Calculated properties

Compound & Symmetry & Method & Calculated bandgap [eV] \\
\hline
TlCdCrF6 & P312, no. 149 & rSCAN & 3.04 \\